Calculated properties

Within optB88-vdW//rev-vdW-DF2, atomic H adsorbed on Ir(211) precovered with 1.6 hfac per nm² (1.82 nm² cell, hfac: hexafluoroacetylacetonate) (remark: the same calculation in rev-vdW-DF2 missed its lab check on clean surfaces; the clean surface's cell may differ in width) is found to have a change in adsorption energy relative to the clean surface (positive = weaker binding) of 0.03 eV. Within RPBE//rev-vdW-DF2, N2 adsorbed on Ru(0001) precovered with 1.3 dmpd per nm² (1.59 nm² cell, dmpd: 2,4-dimethylpentadienyl) (remark: the same calculation in rev-vdW-DF2 missed its lab check on clean surfaces; the clean surface's cell may differ in width) is found to have a change in adsorption energy relative to the clean surface (positive = weaker binding) of 0.02 eV. A C atom (in C6H18ClSb2Si2; bonded to 3 H and Si; one of 6 alike) of the adsorbed product of the step O-SbCl2* + Sb(SiMe3)3 → O-SbCl(Sb(SiMe3)2)* + SiMe3Cl (earlier: SbCl3 binds at O-H and loses Cl as HCl) on α-cristobalite SiO2(101) with 4.9 single silanols per nm² (coverage 0.61 per nm²) was studied in r²SCAN on r²SCAN+rVV10 geometries (remark: the product may have lower forms), where its ground-state Bader charge of C equals -0.72 e and its max–min spread in initial-state C 1s chemical shifts among like atoms equals 0.55 eV. A N-site vacancy neighboring Li substituting for Al in AlN (charge +1, atom: Li with 3 N at 1.92 to 1.95 Å, part of the defect) was studied in r²SCAN, where its ground-state Bader charge of Li equals 0.82 e. Within PBEsol on HSE06 geometries, an O self-interstitial neighboring Ge substituting for Ga in beta-Ga2O3 in C2/m, no. 12 (charge 0, spin 1/2, on the Ga site with 4 O at a mean 1.84 Å, about C1 symmetry, nucleus: Ge with 5 O at 1.79 to 1.88 Å, part of the defect, 1.88 Å from the atom with the most spin) (remark: this charge is never the stable one; the isotropic part lacks core polarization) is found to have an isotropic hyperfine coupling A_iso of the ⁷³Ge nucleus of 7.91 MHz and a uniaxial part (A∥ − A_iso)/2 of the Ge-73 hyperfine tensor of -0.36 MHz. An In atom (bonded to 5 O; 3.21 Å from the defect) at an O vacancy holding one H (charge -1; as H on metal; the missing O was bonded to 2 In and 1 Ga; nearest metals Ga at 1.9 Å, In at 2.1 Å, In at 2.3 Å, In at 3.2 Å and Ga at 3.3 Å) in amorphous In-Ga-O with In:Ga = 2:1 was studied in r²SCAN (remark: such values missed their lab check, which had only other elements; a learned potential made the glass; metals trap two of the electrons, and in HSE06 such forms are almost never as stable as charge +1), where its indium-115 quadrupolar coupling C_Q equals -164 MHz and its asymmetry parameter η of the electric field gradient tensor equals 0.74. Within r²SCAN, an O atom (bonded to 3 In and 1 Zn; 3.16 Å from the defect) at interstitial H (charge -1; as H on metal; nearest metals Zn at 1.6 Å, In at 2.3 Å, In at 2.6 Å, Zn at 3.7 Å and Ga at 3.7 Å) in amorphous oxide with a metal composition of In:Ga:Zn = 3:1:1 (remark: such values missed their lab check; a learned potential made the glass; usually not the lowest form at this charge; includes a lasting rearrangement of the glass) is found to have a nuclear quadrupole coupling constant C_Q of ¹⁷O of 0.94 MHz and an asymmetry parameter η of the electric field gradient tensor of 0.67. Within rev-vdW-DF2//r²SCAN+rVV10, the reaction N(surface) + 3/2 F2(g) → 3 F(surface) + 1/2 N2(g) on GaN(0001) with a 3:4 F:top-layer Ga ratio, after substitution of 5.7 N nm⁻² by 3 F apiece (periodic surface cell, 1.05 nm² in area) (remark: not checked against measurements; a rebuilt layer, which a real surface needn't reach; the polar slab has an unscreened field) is found to have a coverage-averaged reaction energy, 0 → this coverage of -9.29 eV. Within GGA-PBEsol, Co in P63/mmc (in shear on (11-22) along [11-2-3], other stresses relaxed) is found to have a true shear stress at a shear strain of 1.4% of 1.98 GPa, a true shear stress at a shear strain of 3.5% of 4.86 GPa, a true shear stress at a shear strain of 7% of 9.03 GPa, a true shear stress at a shear strain of 8.8% of 10.5 GPa, a true shear stress at a shear strain of 10.5% of 11.4 GPa and a true shear stress at a shear strain of 11.2% of 11.4 GPa. Within r²SCAN+rVV10, a w-Al0.67Sc0.33N(0001) capacitor (Mo(110) electrodes, shorted, V = 0) (8 cation planes thick, ordered alloy with zigzag chains of the rarer cation, bcc Mo strained to fit the film, abrupt single-domain model, with Ta in place of the metal of the electrode's first plane at its top interface, polarized toward the top interface, planes counted from the interface that the polarization points away from) (remark: not checked against measurements) is found to have a polar cation–anion off-centring along the film normal in cation layer 1 of 0.54 Å, a polar cation–anion off-centring along the film normal in cation layer 2 of 0.51 Å, a polar cation–anion off-centring along the film normal in cation layer 3 of 0.52 Å, a polar cation–anion off-centring along the film normal in cation layer 4 of 0.52 Å, a polar cation–anion off-centring along the film normal in cation layer 5 of 0.52 Å and a polar cation–anion off-centring along the film normal in cation layer 6 of 0.52 Å. Within r²SCAN (VASP), Pt_Ag at the (111) CTB in Ag in Fm-3m, no. 225 (remark: not checked against measurements) is found to have a segregation energy at the site closest to the fault plane (negative = bound) of 0.017 eV and a segregation energy at the lowest-energy site near the fault (negative = bound) of 0.010 eV. Within r²SCAN+rVV10//rev-vdW-DF2, SiCl4 adsorbed on Si-terminated C54-TiSi2(111) precovered with 3.7 CH3CH(CH3)O per nm² (1.36 nm² cell) (remark: the same calculation in rev-vdW-DF2 missed its lab check on clean surfaces; the surface itself rearranges) is found to have an adsorbate binding energy (negative = attractive) of -0.48 eV and a change in adsorption energy relative to the clean surface (positive = weaker binding) of -0.09 eV. Within rev-vdW-DF2, solid Re(C7H15O2)O3 (C7H15O2 has SMILES COC(C)(C)C(C)(C)[O-]) (molecular lattice, primitive orthorhombic, sp. gr. Pbca, Z = 8) is found to have a D_calc of 2.390 g/cm^3, a smallest unit cell dimension of 8.231 Å, a median of the three unit-cell edge lengths of 10.843 Å and a largest of the lattice parameters a, b and c of 22.755 Å. Within transition-state theory on r²SCAN+rVV10, an isolated W adatom on Pt(111) under 1.5% biaxial compressive strain (remark: not checked against measurements; the program warned about an electronic state) is found to have a site-to-site jump frequency per path along the easiest direction at 25 °C of 8.1e+07 s⁻¹, a site-to-site jump frequency per path along the easiest direction at 100 °C of 7.3e+08 s⁻¹, a site-to-site jump frequency per path along the easiest direction at 250 °C of 8.8e+09 s⁻¹ and a site-to-site jump frequency per path along the easiest direction at 400 °C of 3.5e+10 s⁻¹. A Si atom (bonded to 2 Cl, and to 2 Si of the surface) of intact adsorbed SiCl2 on clean NiSi(010) surface (indexed in Pnma with b as the shortest axis) (coverage 0.89 × 10¹⁴ cm⁻²) was studied in r²SCAN+rVV10 (remark: the thin slab distorts; the surface is metastable, as it has a lower form; at best metastable, as a reacted form is lower), where its shortest Si–Cl bond equals 2.06 Å, its largest bonded Si–Cl distance equals 2.15 Å, its shortest bond length Si-Si (to the surface) equals 2.32 Å, its longest bond length Si-Si (to the surface) equals 2.38 Å and its height z (z = 0 at the top heavy atom of the adsorbate-free surface) equals 1.7 Å. One impact of a neutral 35 eV Ar atom on F-terminated Si(100)-(2×1) (one F per dimer atom) (θ = 0°, impact point 0.1 Å from the topmost atom, F, trajectory 0.11 Å from F sitting 1.5 Å above the top and 0.60 Å from top-level Si, T = 0 K, depth measured downward from the host's top atom, negative above it) was studied in r²SCAN molecular dynamics (remark: one trajectory, not a mean), where its distance of the incident particle from the nearest target atom 1 fs into the simulation equals 3.22 Å, its distance of the incident particle from the nearest target atom 6 fs into the simulation equals 2.57 Å, its distance of the incident particle from the nearest target atom 11 fs into the simulation equals 1.94 Å, its distance of the incident particle from the nearest target atom 16.6 fs into the simulation equals 1.45 Å, its distance of the incident particle from the nearest target atom 19.4 fs into the simulation equals 1.41 Å and its distance of the incident particle from the nearest target atom 32.2 fs into the simulation equals 2.37 Å. La- and W-codoped o-ZrO2 (Pca2₁), La at 12.5% and W at 6.25% of the cation sublattice (cell and ions relaxed to zero stress, single Zr26La4W2O64 SQS cell) was studied in r²SCAN+rVV10 (remark: not checked against measurements), where its ε∞ (mean) equals 5.06. Within HSE, an oxygen divacancy in rutile GeO2 in P42/mnm, no. 136 (charge +1, spin 1/2, about C2h symmetry, nucleus: Ge with 4 O at 1.86 to 1.97 Å, with the most spin, mean of 2 alike) (remark: the isotropic part lacks core polarization) is found to have a principal HFCC A(⁷³Ge), smallest in magnitude of -576 MHz, a ⁷³Ge principal hyperfine coupling constant of intermediate magnitude of -578 MHz and a ⁷³Ge principal hyperfine coupling constant (largest in magnitude) of -599 MHz. A freestanding [0001]-oriented nanowire, 0.79 nm in diameter, of Ta2N in P-3m1, no. 164 (wire stoichiometry Ta12N6, 18 atoms in the 1D unit cell) was studied in r²SCAN (remark: this method missed its lab check on elements' work functions; magnetic here, unlike the bulk, perhaps spuriously), where its WF equals 3.74 eV. the gas-phase dissociation TePh2 → TePh + Ph was studied in r²SCAN-D4//ωB97X-D3(BJ) (remark: not checked against measurements), where its bond strength (BDE, 0 K) equals 2.46 eV. Within r²SCAN with half a core hole, an O atom (neighbours Zn at 2.00 Å (which has 4 O), Zn at 2.01 Å (4 O), Zn at 2.05 Å (4 O), Zn at 2.06 Å (4 O); 2.86 Å from the defect) at an O vacancy (charge +2; the missing O was bonded to 1 Ga and 3 Zn; nearest metals Zn at 2.2 Å, Zn at 2.4 Å, Zn at 2.8 Å, Ga at 2.9 Å and Ga at 3.1 Å) in amorphous Ga-Zn-O with Ga:Zn = 1:5 (broadened by 1 eV, energy scale aligned to the experimental peak of ZnO) (remark: not checked against measurements; a learned potential made the glass; includes a lasting rearrangement of the glass) is found to have a σ_peak (O K-edge absorption, 1st of 3 peaks) of 1.17 Mb, an O K-edge absorption cross section at the 2nd of 3 peaks of 0.91 Mb and an oxygen K-edge X-ray absorption cross section at peak 3 of 3 of 0.60 Mb. Within HSE, N on O's site next to N on O's site in ZrSiO4 in I41/amd (charge -1, spin 1/2, about C1 symmetry, nucleus: Zr with 7 O at 2.13 to 2.30 Å and 1 N at 2.16 Å, 2.16 Å from the atom with the most spin) (remark: this charge is never the stable one; the isotropic part is numerically unsure by about 3 MHz; the isotropic part lacks core polarization) is found to have an A(⁹¹Zr) principal value (smallest in magnitude) of 12.2 MHz, a zirconium-91 principal hyperfine coupling (intermediate in magnitude) of 15.0 MHz and an A(⁹¹Zr) principal value (largest in magnitude) of 16.1 MHz. N solute at the bcc W Σ13 (510)[001] STGB (solute coverage 1.3 atoms/nm²) was studied in RPBE (remark: the same calculation in r2SCAN missed its lab check), where its solute segregation energy from its most stable site in bulk W to the most favourable segregation site (negative for exothermic segregation) equals -2.51 eV. Within PBEsol (partly with r²SCAN force constants) + T-matrix, the Fe interstitial in GaAs (neutral charge state, spin magnetic moment 2 μB) (remark: not checked against measurements; leaves out scattering by the defect's spin or reorientation) is found to have a lowest resonant phonon-scattering frequency, sharp or broad, from the scattering phase shifts of 3.2 THz.